First-principles data

formula  symmetry  experimental value  theory  formation energy from the elements [eV/atom]
TiCl3  Pnnm  TiCl3 (phase not stated): formation enthalpy = -172.3 kcal/mol, or -1.868 eV/atom (298 K, reduction equilibria)  DFT (PBE)  -1.58
Zn2B2O5  C2  -  HSE06 hybrid DFT  -2.07